Simulation summary

When the reaction [C6H5FN]* + HfCl4 → Cl* + [C6H5FN]HfCl3 at a full inhibitor layer of FC6H4NH2 (bound by FC6H4NH2 + OH* → C6H5NF* + H2O; 3.3 per nm²), less one molecule per cell, on amorphous HfO2 with 6.7 OH per nm² (1.19 nm² cell, gas at 10 Pa) is calculated with transition-state theory on HSE06-D3(BJ)//r2SCAN+rVV10 (remark: not checked against measurements; from a constrained structure, not a true saddle; one patch of a glass that a learned potential made; with estimated vibrations), the base-10 logarithm of the unimolecular rate constant from the adsorbed state in s⁻¹ at 250 °C is -3.6.